Computed values

clean W(110) surface, reaction MoCl5 → MoCl4* + Cl* at a full inhibitor layer of (3-aminopropyl)triethoxysilane (bound by APTES → SiC7H18NO2* + C2H5O*; 1.3 per nm²), less one molecule per cell,, at a gas pressure of 10 Pa, in a 1.48 nm² simulation cell by transition-state theory on optB88-vdW//r2SCAN+rVV10 (remark: not checked against measurements; its electronic state is in doubt; with estimated vibrations) → log10(k/s⁻¹) from the adsorbed state at 400 °C 12.1
methylated amorphous SiO2 (a model of SiOCH), with 2.8 Si-CH3 and 1.4 OH per nm², carrying the product of Mo(CO)6 → Mo(CO)5* + CO, reaction Mo(CO)5* + H2 → Mo(CO)4(H2)* + CO, at a gas pressure of 10 Pa, in a 1.45 nm² simulation cell by transition-state theory on ωB97M-V//r2SCAN+rVV10 (remark: not checked against measurements; one patch of a glass that a learned potential made; the ligand could probably leave far faster unaided; the slab may have a lower form) → log10(k/s⁻¹) from the adsorbed state at 250 °C 2.1
clean Cu(111) surface, reaction MoO2Cl2 → MoO2Cl* + Cl* at a full inhibitor layer of acetic acid (bound by AcOH → C2H3O2* + ½ H2; 6.7 per nm²), less one molecule per cell,, at a gas pressure of 10 Pa, in a 1.48 nm² simulation cell by transition-state theory on rev-vdW-DF2//r2SCAN+rVV10 (remark: not checked against measurements; a small barrier may precede the bound state; from a constrained structure, not a true saddle; the inhibitors move aside, over an unknown barrier; the top is only an upper limit; the top may be a constrained point on the way into the layer; with estimated vibrations) → log10(k/s⁻¹) from the adsorbed state at 400 °C 6.6, log10 of the one-way (forward) rate per site in s⁻¹ at 400 °C, with no reverse reaction -0.3
clean Ru(0001) surface, reaction Ru(tmm)(CO)3 → Ru(tmm)(CO)2* + CO* (Ru(tmm)(CO)3 = tricarbonyl(trimethylenemethane)ruthenium) at a full inhibitor layer of imidazole (bound by imidazole → C3H3N2* + ½ H2; 4.4 per nm²), at a gas pressure of 10 Pa, in a 1.57 nm² simulation cell by transition-state theory on optB88-vdW//r2SCAN+rVV10 (remark: not checked against measurements; a spectator ligand has slipped on or left its metal; the inhibitors move aside, over an unknown barrier; with estimated vibrations) → log10(k/s⁻¹) from the adsorbed state at 250 °C -9.7
TiN(111), with a full layer of O in the places of the next N, and H on one O in three, carrying the product of O-H* + CoCp(CO)2 → O-Co(CO)2* + CpH, reaction Co(CO)2* + H2 → CoH(CO)2* + H* (with that H on an atom that held the fragment), 0.93 nm² cell, gas at 10 Pa by transition-state theory on optB88-vdW//r2SCAN+rVV10 (remark: not checked against measurements; includes a rearrangement of the surface; the precursor's own reaction is doubtful; with estimated vibrations) → log10(k/s⁻¹) from the adsorbed state at 250 °C 6.5
amorphous Si3N4 with surface densities of 4.3 NH2 and 4.3 NH per nm², reaction NH2* + APTES → C9H22NO3Si* + NH3 (APTES = (3-aminopropyl)triethoxysilane), at a gas pressure of 10 Pa, in a 1.16 nm² simulation cell by transition-state theory on rev-vdW-DF2//r2SCAN+rVV10 (remark: this method missed its lab check on sticking probabilities; a higher saddle may lie on the way; crowded by its periodic images; its edge-sharing tetrahedra may be unusually reactive; one patch of a glass that a learned potential made; the slab has a lower form) → log10(k/s⁻¹) from the adsorbed state at 250 °C -2.4
a-HfO2 with a surface OH coverage of 6.7 per nm², reaction O-H* + HfCp(NMe2)3 → O-Hf(C5H5)(NMe2)2* + HNMe2 (HfCp(NMe2)3 = (cyclopentadienyl)tris(dimethylamido)hafnium) at a full inhibitor layer of benzotriazole (bound by benzotriazole + OH* → C6H4N3* + H2O; 4.2 per nm²), at a gas pressure of 10 Pa, in a 1.19 nm² simulation cell by transition-state theory on optB88-vdW//r2SCAN+rVV10 (remark: not checked against measurements; a surface atom is drawn up, over an unknown barrier; from a constrained structure, not a true saddle; one patch of a glass that a learned potential made; with estimated vibrations) → log10(k/s⁻¹) from the adsorbed state at 250 °C -33.8
wurtzite CoO(0001) with 5.7 bridging OH per nm² (a model of native cobalt oxide), reaction Ru(tmm)(CO)3 → C7H5O3Ru* + H* (by C-H scission; Ru(tmm)(CO)3 = tricarbonyl(trimethylenemethane)ruthenium) at a full inhibitor layer of butanethiol (bound by BuSH + OH* → C4H9S* + H2O; 5.7 per nm²), at a gas pressure of 10 Pa, in a 1.40 nm² simulation cell by transition-state theory on HSE06-D3(BJ)//r2SCAN+rVV10 (remark: not checked against measurements; a structure isn't fully relaxed; from a constrained structure, not a true saddle; with estimated vibrations) → log10(k/s⁻¹) from the adsorbed state at 250 °C -53.0
non-crystalline Ta2O5 with 4.7 OH nm⁻², on which O-H* + MoOCl4 → O-MoOCl3* + HCl has taken place, reaction MoOCl3* + H2 → MoHCl3(OH)*, at a gas pressure of 10 Pa, in a 1.27 nm² simulation cell by transition-state theory on rev-vdW-DF2//r2SCAN+rVV10 (remark: not checked against measurements; one patch of a glass that a learned potential made; the precursor's own reaction is doubtful; the slab has a lower form; with estimated vibrations) → log10(k/s⁻¹) from the adsorbed state at 250 °C -7.4
amorphous Al2O3 with 7.2 OH per nm², reaction MoCl5 → MoCl4* + Cl* at a full inhibitor layer of 1,2-ethanedithiol (bound by ethanedithiol + OH* → C2H5S2* + H2O; 2.7 per nm²), 1.11 nm² cell, gas at 10 Pa by transition-state theory on rev-vdW-DF2//r2SCAN+rVV10 (remark: not checked against measurements; from a constrained structure, not a true saddle; one patch of a glass that a learned potential made; the slab has a lower form; with estimated vibrations) → log10(k/s⁻¹) from the adsorbed state at 400 °C 2.6
clean Mo(110) surface, reaction Mo(CO)6 → Mo(CO)6* (between the inhibitors) at a full inhibitor layer of trimethylamine (bound by NMe3 → C3H8N* + ½ H2; 3.3 per nm²), at a gas pressure of 10 Pa, in a 1.54 nm² simulation cell by transition-state theory on rev-vdW-DF2//r2SCAN+rVV10 (remark: not checked against measurements; from a constrained structure, not a true saddle; the top may be a constrained point on the way into the layer; the top may be too high; with estimated vibrations) → log10(k/s⁻¹) from the adsorbed state at 250 °C 7.2
a-InGaZnO4 with a surface OH coverage of 6.9 per nm², reaction O-[C3H9Si]* + HfCl4 → O-HfCl3* + [C3H9Si]Cl at a full inhibitor layer of (dimethylamino)trimethylsilane (bound by SiMe3(NMe2) + H* → SiC3H9* + C2H7N; 3.4 per nm²), less one molecule per cell,, at a gas pressure of 10 Pa, in a 1.16 nm² simulation cell by transition-state theory on optB88-vdW//r2SCAN+rVV10 (remark: not checked against measurements; one patch of a glass that a learned potential made; the slab has a lower form; with estimated vibrations) → log10(k/s⁻¹) from the adsorbed state at 250 °C 0.4